## PtAg6Au8 [R-3, No. 148]
r²SCAN results
Pt 5d partial density of states at the Fermi level per eV per Pt atom: 0.39
Ag 4d partial density of states at the Fermi level per eV per Ag atom: 0.047
Au 5d partial density of states at the Fermi level per eV per Au atom: 0.082

## CaAg2Au10 [Fmmm, No. 69]
r²SCAN results
Ca 3d partial density of states at the Fermi level per eV per Ca atom: 0.20
Ag 4d partial density of states at the Fermi level per eV per Ag atom: 0.049
Au 5d partial density of states at the Fermi level per eV per Au atom: 0.066

## Mg5WRh6 [Immm, No. 71]
r²SCAN results
W 5d partial density of states at the Fermi level per eV per W atom: 0.43
Rh 4d partial density of states at the Fermi level per eV per Rh atom: 0.40

## CaPdSn4 [P21/m]
r²SCAN results
Ca 3d partial density of states at the Fermi level per eV per Ca atom: 0.27
Pd 4d partial density of states at the Fermi level per eV per Pd atom: 0.21
Sn 5s partial density of states at the Fermi level per eV per Sn atom: 0.096
Sn 5p partial density of states at the Fermi level per eV per Sn atom: 0.40

## Sc2ZrAg [P4/mmm, No. 123]
r²SCAN results
Sc 3d partial density of states at the Fermi level per eV per Sc atom: 1.01
Zr 4d partial density of states at the Fermi level per eV per Zr atom: 1.14
Ag 4d partial density of states at the Fermi level per eV per Ag atom: 0.039

## BaPd4Pt [Cmmm, No. 65]
r²SCAN results
Ba 5d partial density of states at the Fermi level per eV per Ba atom: 0.19
Pd 4d partial density of states at the Fermi level per eV per Pd atom: 0.83
Pt 5d partial density of states at the Fermi level per eV per Pt atom: 0.93

## Ca3Pt4Zn4 [Immm]
r²SCAN results
Ca 3d partial density of states at the Fermi level per eV per Ca atom: 0.26
Pt 5d partial density of states at the Fermi level per eV per Pt atom: 0.19
Zn 3d partial density of states at the Fermi level per eV per Zn atom: 0.008

## LaMnCuGe2 [I-4m2, No. 119]
r²SCAN results
La 5d partial density of states at the Fermi level per eV per La atom: 0.54
La 4f partial density of states at the Fermi level per eV per La atom: 0.083
Mn 3d partial density of states at the Fermi level per eV per Mn atom: 0.49
Cu 3d partial density of states at the Fermi level per eV per Cu atom: 0.12
Ge 4s partial density of states at the Fermi level per eV per Ge atom: 0.028
Ge 4p partial density of states at the Fermi level per eV per Ge atom: 0.25

## CrRuIr2 [P4/mmm, No. 123]
r²SCAN results
Cr 3d partial density of states at the Fermi level per eV per Cr atom: 0.64
Ru 4d partial density of states at the Fermi level per eV per Ru atom: 0.90
Ir 5d partial density of states at the Fermi level per eV per Ir atom: 0.49

## Ba8CuSi16 [Pm, No. 6]
r²SCAN results
Ba 5d partial density of states at the Fermi level per eV per Ba atom: 0.25
Cu 3d partial density of states at the Fermi level per eV per Cu atom: 0.012
Si 3p partial density of states at the Fermi level per eV per Si atom: 0.099

## MgRh2CuB [P4/mmm, No. 123]
r²SCAN results
Rh 4d partial density of states at the Fermi level per eV per Rh atom: 0.11
Cu 3d partial density of states at the Fermi level per eV per Cu atom: 0.041
B 2p partial density of states at the Fermi level per eV per B atom: 0.097

## FeNi15Zn4 [P4/mmm, No. 123]
r²SCAN results
Fe 3d partial density of states at the Fermi level per eV per Fe atom: 0.36
Ni 3d partial density of states at the Fermi level per eV per Ni atom: 0.62
Zn 3d partial density of states at the Fermi level per eV per Zn atom: 0.024

## La2TeI2 [R-3m, No. 166]
r2SCAN+rVV10 results
La 5d partial density of states at the Fermi level per eV per La atom: 0.92
La 4f partial density of states at the Fermi level per eV per La atom: 0.21
Te 5s partial density of states at the Fermi level per eV per Te atom: 0.001
Te 5p partial density of states at the Fermi level per eV per Te atom: 0.036
I 5p partial density of states at the Fermi level per eV per I atom: 0.042

## ZnPtAsO6 [P-31c, No. 163]
r²SCAN results
Zn 3d partial density of states at the Fermi level per eV per Zn atom: 0.035
Pt 5d partial density of states at the Fermi level per eV per Pt atom: 0.87
As 4s partial density of states at the Fermi level per eV per As atom: 0.009
As 4p partial density of states at the Fermi level per eV per As atom: 0.019
O 2p partial density of states at the Fermi level per eV per O atom: 0.37

## Zr2TiIn3 [Cmmm]
r²SCAN results
Zr 4d partial density of states at the Fermi level per eV per Zr atom: 0.84
Ti 3d partial density of states at the Fermi level per eV per Ti atom: 0.83
In 5s partial density of states at the Fermi level per eV per In atom: 0.024
In 5p partial density of states at the Fermi level per eV per In atom: 0.17

## La4Si7 [C2221]
r²SCAN results
La 5d partial density of states at the Fermi level per eV per La atom: 0.54
La 4f partial density of states at the Fermi level per eV per La atom: 0.12
Si 3p partial density of states at the Fermi level per eV per Si atom: 0.23

## TiCoZnAl [F-43m]
r²SCAN results
Ti 3d partial density of states at the Fermi level per eV per Ti atom: 0.11
Co 3d partial density of states at the Fermi level per eV per Co atom: 0.18
Zn 3d partial density of states at the Fermi level per eV per Zn atom: 0.004
Al 3p partial density of states at the Fermi level per eV per Al atom: 0.039

## SrRh4As2 [P42/mnm, No. 136]
r²SCAN results
Sr 4d partial density of states at the Fermi level per eV per Sr atom: 0.20
Rh 4d partial density of states at the Fermi level per eV per Rh atom: 0.75
As 4s partial density of states at the Fermi level per eV per As atom: 0.043
As 4p partial density of states at the Fermi level per eV per As atom: 0.22

## Ca5Pt2Ag [I4/mcm, No. 140]
r²SCAN results
Ca 3d partial density of states at the Fermi level per eV per Ca atom: 0.46
Pt 5d partial density of states at the Fermi level per eV per Pt atom: 0.12
Ag 4d partial density of states at the Fermi level per eV per Ag atom: 0.026

## Sr2LaCu6 [P6/mmm, No. 191]
r²SCAN results
Sr 4d partial density of states at the Fermi level per eV per Sr atom: 0.62
La 5d partial density of states at the Fermi level per eV per La atom: 1.40
La 4f partial density of states at the Fermi level per eV per La atom: 0.13
Cu 3d partial density of states at the Fermi level per eV per Cu atom: 0.084

## copper dialuminide (CuAl2) [I4/mmm, No. 139]
r²SCAN results
Cu 3d partial density of states at the Fermi level per eV per Cu atom: 0.097
Al 3p partial density of states at the Fermi level per eV per Al atom: 0.27

## Gd2Nb3Ge4 [Pnma, No. 62]
r²SCAN results
Gd 5d partial density of states at the Fermi level per eV per Gd atom: 0.24
Gd 4f partial density of states at the Fermi level per eV per Gd atom: 0.027
Nb 4d partial density of states at the Fermi level per eV per Nb atom: 0.66
Ge 4s partial density of states at the Fermi level per eV per Ge atom: 0.005
Ge 4p partial density of states at the Fermi level per eV per Ge atom: 0.098

## Sc2Mg2AuCd3 [P-4m2, No. 115]
r²SCAN results
Sc 3d partial density of states at the Fermi level per eV per Sc atom: 0.74
Au 5d partial density of states at the Fermi level per eV per Au atom: 0.058
Cd 4d partial density of states at the Fermi level per eV per Cd atom: 0.008

## VFe2Rh [P4/mmm, No. 123]
r²SCAN results
V 3d partial density of states at the Fermi level per eV per V atom: 0.72
Fe 3d partial density of states at the Fermi level per eV per Fe atom: 0.76
Rh 4d partial density of states at the Fermi level per eV per Rh atom: 0.38